[r2SCAN meta-GGA] trigonal Mo2Ru3Ni (P3m1): ΔE_f = 0.13 eV/atom
[rev-vdW-DF2] Bi4SeTe5 (P2/m): ΔE_f = -0.26 eV/atom
[vdW-DF-cx] rhombohedral Sn3Se4 (R-3m) (remark: doubtful: it includes the strain energy of another functional's geometry): ΔE_f = -0.43 eV/atom
[HSE06 hybrid DFT] monoclinic Ru3Co2Ni2 (Cm) (remark: doubtful: it includes the strain energy of another functional's geometry): ΔE_f = 0.17 eV/atom
[HSE06 hybrid DFT] monoclinic Sr2Te3Se3 (Cm): ΔE_f = -1.02 eV/atom
[r2SCAN meta-GGA] monoclinic AgGa4Al3 (C2/m): ΔE_f = 0.10 eV/atom
[WC] orthorhombic Ni3Cu5 (Cmmm) (remark: doubtful: it includes the strain energy of another functional's geometry): ΔE_f = 0.04 eV/atom
[r2SCAN meta-GGA] monoclinic Mo3Re2S10 (Cm), 2D slab, number of layers: 1 (remark: doubtful: it includes the strain energy of another functional's geometry): ΔE_f = -0.74 eV/atom
[MS-B86bl] tetragonal SnPtO4 (I4_1md) (remark: doubtful: it includes the strain energy of another functional's geometry): ΔE_f = -0.92 eV/atom
[DFT (PBEsol)] hexagonal NbMoCuAl3 (P6_3mc): ΔE_f = -0.32 eV/atom
[rev-vdW-DF2] rhombohedral Ti3InS6 (R-3) (remark: doubtful: it includes the strain energy of another functional's geometry): ΔE_f = -1.40 eV/atom
[WC] hexagonal Sc3Ti3FeBi2 (P-62m) (remark: doubtful): ΔE_f = -0.42 eV/atom
[r2SCAN+rVV10] monoclinic Sr2CoReO6 (P2_1/c) (remark: not the ground state; doubtful: it includes the strain energy of another functional's geometry): ΔE_f = -2.40 eV/atom
[OFR2] VSnS2Se2 (P2/m) (remark: doubtful: it includes the strain energy of another functional's geometry): ΔE_f = -0.58 eV/atom
[MACE-MPA-0+D3(BJ) (machine-learned potential)] monoclinic Mo3WSe6S2 (Cm): ΔE_f = -0.74 eV/atom
[SevenNet-0 (machine-learned potential)] hexagonal Co2PdNi (P-6m2): ΔE_f = 0.09 eV/atom